First-principles data

| compound | space group | case | method | remark | result |
|---|---|---|---|---|---|
| product complex of the gas-phase ligand exchange Cu(iPr-amd) + Al(C2H5)3 → Cu(C2H5) + Al(iPr-amd)(C2H5)2 | - | singlet; iPr-amd: N,N'-diisopropylacetamidinate | PW6B95-D3(BJ)//ωB97X-D3(BJ) | not checked against measurements | ΔH(298 K) relative to separated reactants -239.4 kJ mol⁻¹ |
| pristine Ir(111) | - | surface Ir atom (bonded to 9 Ir, and to W of the adsorbate; level with the adsorbate-free surface's top heavy atom) beside the adsorbed product of the step W(CO)6 → W(CO)5* + CO*, coverage 0.98 per nm² | r2SCAN ΔSCF on r2SCAN+rVV10 geometries | its lab check passed, but had no case like this; the product may have lower forms | Ir 4f7/2 binding energy (referenced to the Fermi level, calibrated to one measured line) 60.42 eV; Ir 4f7/2 BE shift from the substrate signal -0.39 eV; Ir 4f7/2 CLS in the initial-state approximation, relative to the substrate peak -0.42 eV; final-state component of the Ir 4f7/2 CLS (referenced to the substrate line) 0.03 eV |
| ZB gallium monoarsenide | - | Ga vacancy next to a substitutional B impurity at the Ga site, charge -2, spin 1/2, about Cs symmetry, nucleus: As with 1 B at 2.13 Å and 2 Ga at 2.50 Å, with the most spin | DD-PBE0 on HSE06 geometries | - | quadrupole coupling constant e²qQ/h of ⁷⁵As 50.5 MHz; atomic spin population (Voronoi partitioning) 0.467 electrons |
| a free-standing (100) film of 6 cation layers cut from polar orthorhombic (Pca21) Hf0.5Zr0.5O2 | - | polar axis c, Hf and Zr in alternate planes, 1×2 cell, bare, doped with 1 Zn for Hf and 1 O vacancy per 51 Å² cell, dopants in the outermost cation layer at the face with the lower vacuum level before doping | LDA on r2SCAN+rVV10 geometries | not checked against measurements | Zn solution energy with wurtzite ZnO as source and monoclinic HfO2 as sink -0.264 eV per Zn; doping-induced change in the work function difference between faces (initially higher vacuum-level face minus initially lower) 0.00 eV |
| hydroxylated (-111) facet of m-HfO2 bearing 2.3 terminal and 2.3 bridging OH groups plus 2.3 adsorbed H2O per nm² | - | O atom (in C4H10AlO; bonded to C and Al, and to Hf of the surface) of the adsorbed product of the step O-H* + AlMe2(OiPr) → O-AlMe(OiPr)* + CH4, coverage 0.76 per nm² | PBEsol ΔSCF on r2SCAN+rVV10 geometries | its lab check passed, but had no case like this; the product may have lower forms | O 1s core-level binding energy (CLBE, from the surface's pre-adsorption vacuum level, aligned to one measured peak) 536.61 eV; O 1s BE shift from the substrate signal 1.72 eV |
| hydrogen interstitial close to the amorphous Al2O3/amorphous SiO2 interface | - | 2.6 Å into the amorphous Al2O3 from interface 1, bonded to 1 O at charge +1, bonded to 2 Al at charge -1 | HISS | one site in one model; a metastable level in HSE06; includes a wider rearrangement of the stack; the H stays a proton, with its electrons on the stack's own atoms; its depth differs with its charge; the same calculation in HSE06 missed its lab check | thermodynamic charge-state transition energy (0/-1) measured from the valence band top of amorphous Al2O3 3.03 eV |
| Rh_i in amorphous Si2N2O | - | Fermi level at mid-gap | r2SCAN+rVV10 on r2SCAN geometries | not checked against measurements; a learned potential made the glass; no lower charge was tried | equilibrium charge state -1 e |
| cubic Sc2O3 | Ia-3 | Al migration by the interstitial mechanism, path: the lowest for long-range travel, charge +3 | HSE06 | a rival form or path lies close; not checked against measurements | lowest principal value of the elastic dipole difference, saddle point minus orientation-averaged ground state (positive = expansive) -11.4 eV; middle principal value of the elastic dipole difference between the transition state and the orientational average of the ground state, positive for expansion 0.3 eV; max. principal value of the migration dipole tensor, transition state minus orientational average of the ground state (> 0 for expansion) 3.0 eV |